1. Hf₀.₅Zr₀.₅O₂ with the monoclinic P21/c structure, Sc acceptors on 6.25% of the cation sublattice, O-site vacancies (1.56%) providing charge compensation, film constrained in plane to the (001) net of the polar phase, biaxially strained by -1%, own lowest-energy orientation, alloy modeled by one Hf₁₅Zr₁₅Sc₂O₆₃ SQS: r2SCAN meta-GGA (remark: not checked against measurements) shortest pseudocubic lattice parameter 5.000 Å, intermediate pseudocubic lattice parameter 5.204 Å, largest of the three pseudocubic cell lengths 5.339 Å